First-principles data

| Compound | Space group | Case | Method | Result |
|---|---|---|---|---|
| ordered SnS1.5Te0.5 | #6 | in the W2S3Te lattice | r2SCAN+D3(BJ) | mean NN distance 2.438 angstrom; avg. NN distance at the Sn site (6 neighbors) 2.820 angstrom |
| WC-type WN | - | shear strain of +1.5% between the [0001] and [1-100] directions | DFT-r2SCAN | mean NN distance 2.175 angstrom; shortest N–neighbor distance in the first coordination shell 2.175 angstrom; maximum first-shell bond length around nitrogen 2.208 angstrom |
| LaAu intermetallic | #63 | in the LaNi lattice | DFT-r2SCAN | mean NN distance 2.912 angstrom; avg. NN distance at the Au site (9 neighbors) 2.982 angstrom |
| Au | - | uniaxial [001] strain of +3%, laterally clamped | DFT-r2SCAN | mean NN distance 2.916 angstrom; shortest Au–neighbor distance in the first coordination shell 2.916 angstrom; maximum first-shell bond length around gold 2.960 angstrom |
| Ba2IrO4 (barium iridium oxide) | #139 | shear strain of +1.2% between the [100] and [001] directions | DFT-r2SCAN | mean NN distance 2.214 angstrom; shortest O–neighbor distance in the first coordination shell 2.005 angstrom; maximum first-shell bond length around oxygen 2.060 angstrom |
| Ba4ZnCd | Cmmm | -4.5% biaxial strain in the (001) plane, other dimensions held | DFT-r2SCAN | mean NN distance 3.432 angstrom; shortest Ba–neighbor distance in the first coordination shell 3.425 angstrom; maximum first-shell bond length around barium 4.131 angstrom |
| BaCuZn2Ga intermetallic | #44 | in the BaAgZn2Ga lattice | DFT-r2SCAN | mean NN distance 2.762 angstrom; avg. NN distance at the Cu site (4 neighbors) 2.620 angstrom |
| BaCu2O2 (barium copper oxide) | #141 | shear strain of +4.5% between the [100] and [001] directions | DFT-HSE06 | mean NN distance 1.993 angstrom; shortest O–neighbor distance in the first coordination shell 1.829 angstrom; maximum first-shell bond length around oxygen 1.841 angstrom |
| CaAg2Ga3 intermetallic | #191 | in the CaPd2Ga3 lattice | DFT-r2SCAN | mean NN distance 2.703 angstrom; avg. NN distance at the Ag site (6 neighbors) 2.621 angstrom |
| B2 KH | - | +2.4% (001) biaxial strain, out-of-plane dimension fixed | DFT-r2SCAN | mean NN distance 2.961 angstrom; shortest H–neighbor distance in the first coordination shell 2.961 angstrom; maximum first-shell bond length around hydrogen 2.961 angstrom |
| ordered ZrS0.5Se0.5Te | #156 | uniaxial [11-20] strain of +1.6%, laterally clamped | r2SCAN+D3(BJ) | mean NN distance 2.777 angstrom; shortest S–neighbor distance in the first coordination shell 2.619 angstrom; maximum first-shell bond length around sulfur 2.627 angstrom |
| anatase (TiO2) | - | shear strain of +1.5% between the [001] and [100] directions | DFT-r2SCAN | mean NN distance 1.932 angstrom; shortest Ti–neighbor distance in the first coordination shell 1.931 angstrom; maximum first-shell bond length around titanium 1.987 angstrom |
| BaCsCO3F | #187 | in the CsSrCO3F lattice | DFT-HSE06 | mean NN distance 1.882 angstrom; avg. NN distance at the Ba site (8 neighbors) 2.654 angstrom |
| Zr2TaN3 (zirconium tantalum nitride) | #71 | in the Zr2VN3 lattice | DFT-r2SCAN | mean NN distance 2.229 angstrom; avg. NN distance at the Ta site (6 neighbors) 2.226 angstrom |
| Zn2GeO4 | I-42m | on the lattice of Zn2SiO4 | DFT-r2SCAN | mean NN distance 1.800 angstrom; avg. NN distance at the Ge site (4 neighbors) 1.744 angstrom |
| PdAg intermetallic | #59 | in the AuAg lattice | DFT-r2SCAN | mean NN distance 2.853 angstrom; avg. NN distance at the Pd site (12 neighbors) 2.908 angstrom |
| AlSiSe | #166 | in the AlSiS lattice | r2SCAN+rVV10 | mean NN distance 2.369 angstrom; avg. NN distance at the Se site (3 neighbors) 2.415 angstrom |
| TiAlSi (titanium aluminum silicide) | #63 | in the TiGaSi lattice | DFT-r2SCAN | mean NN distance 2.569 angstrom; avg. NN distance at the Al site (12 neighbors) 2.833 angstrom |
| Ta2ZrV2N5 | P3m1 | on the lattice of Ta2NbV2N5 | DFT-r2SCAN | mean NN distance 2.133 angstrom; avg. NN distance at the Zr site (6 neighbors) 2.272 angstrom |
| AgHfNbO5 | C2/c | on the lattice of AgHfVO5 | DFT-PBEsol | mean NN distance 1.919 angstrom; avg. NN distance at the Nb site (4 neighbors) 1.831 angstrom |
| ordered Mg0.8Hg0.2S0.4Se0.6 | #160 | shear strain of +3.6% between the [11-20] and [0001] directions | DFT-HSE06 | mean NN distance 2.513 angstrom; shortest Se–neighbor distance in the first coordination shell 2.546 angstrom; maximum first-shell bond length around selenium 2.648 angstrom |
| 3R-NbS2 | - | shear strain of +2.25% between the [11-20] and [1-100] directions | r2SCAN+D3(BJ) | mean NN distance 2.465 angstrom; shortest Nb–neighbor distance in the first coordination shell 2.463 angstrom; maximum first-shell bond length around niobium 2.481 angstrom |
| LiI | P-3m1 | +1% uniaxial strain along [1-100], other dimensions held | HSE06+D3 | mean NN distance 2.743 angstrom; shortest I–neighbor distance in the first coordination shell 2.743 angstrom; maximum first-shell bond length around iodine 2.819 angstrom |
| Sn3Zn2SeSTe3 | Cm | on the lattice of Pb3Zn2SeSTe3 | DFT-HSE06 | mean NN distance 2.638 angstrom; Sn-site bond distance averaged over the first neighbor shell 3.075 angstrom |
| antiperovskite InLa3O | - | uniaxial [110] strain of +2.25%, laterally clamped | DFT-r2SCAN | mean NN distance 2.765 angstrom; shortest In–neighbor distance in the first coordination shell 3.597 angstrom; maximum first-shell bond length around indium 3.677 angstrom |
| ordered Mg0.25Cd0.25Zn0.5S | #111 | +2% (001) biaxial strain, out-of-plane dimension fixed | DFT-HSE06 | mean NN distance 2.430 angstrom; shortest Cd–neighbor distance in the first coordination shell 2.553 angstrom; maximum first-shell bond length around cadmium 2.553 angstrom |
| MgPb2N6C6O6 | #148 | in the Ba2MgN6C6O6 lattice | DFT-HSE06 | mean NN distance 1.479 angstrom; avg. NN distance at the Pb site (9 neighbors) 2.853 angstrom |
| Cs2NaRhF6 (cesium sodium rhodium fluoride) | #225 | +4.5% (001) biaxial strain, out-of-plane dimension fixed | DFT-r2SCAN | mean NN distance 2.277 angstrom; shortest F–neighbor distance in the first coordination shell 2.010 angstrom; maximum first-shell bond length around fluorine 2.014 angstrom |
| ZrHf2W | P4/mmm | on the lattice of ZrTi2W | DFT-PBEsol | mean NN distance 2.790 angstrom; avg. NN distance at the Hf site (13 neighbors) 2.969 angstrom |
| Ga2In2BAs5 | #119 | uniaxial [110] strain of +4.5%, laterally clamped | DFT-r2SCAN | mean NN distance 2.455 angstrom; shortest In–neighbor distance in the first coordination shell 2.622 angstrom; maximum first-shell bond length around indium 2.630 angstrom |
| CrVNb4C2N4 | #8 | +3% (100) biaxial strain, out-of-plane dimension fixed | DFT-r2SCAN | mean NN distance 2.204 angstrom; shortest Cr–neighbor distance in the first coordination shell 2.146 angstrom; maximum first-shell bond length around chromium 2.225 angstrom |
| Bi4As2Se3 | #164 | uniaxial [1-100] strain of -3%, laterally clamped | HSE06+D3 | mean NN distance 2.836 angstrom; shortest Se–neighbor distance in the first coordination shell 2.795 angstrom; maximum first-shell bond length around selenium 3.061 angstrom |